Calculated properties

| formula | system | functional | remark | result |
|---|---|---|---|---|
| FeB-type TiSi(010) with 7.7 F/nm² at its interface with another FeB-type TiSi(010) | listed in order from bottom to top, close-packed rows aligned in plane | DFT (r2SCAN) | an idealized interface | mean Bader charge of the interlayer's F atoms -0.79 e; shortest F-Si distance 2.60 Å; shortest F-Ti distance 1.95 Å |
| F at 7 atoms per nm² sandwiched between hcp Ru(0001) leads | listed in order from bottom to top, close-packed rows aligned in plane | DFT (r2SCAN) | an idealized interface | mean Bader charge of the interlayer's F atoms -0.67 e; shortest F-Ru distance 2.04 Å |
| Cu(111)/Ru(0001) (fcc/hcp) contact with 6.8 at./nm² of interfacial F | stack order bottom → top, 13:12 coincidence-lattice match, strained by at most 1.4%, twist angle 16° between consecutive crystals' close-packed rows | DFT (r2SCAN) | an idealized interface; a lower structure may exist | mean Bader charge of the interlayer's F atoms -0.73 e; shortest F-Cu distance 2.00 Å; shortest F-Ru distance 2.32 Å |
| fcc Cu(001)/Cu(001) interface with 7 × 10¹⁴ F atoms/cm² between the two sides | listed in order from bottom to top, close-packed rows aligned in plane | DFT (r2SCAN) | an idealized interface | mean Bader charge of the interlayer's F atoms -0.74 e; shortest F-Cu distance 2.09 Å |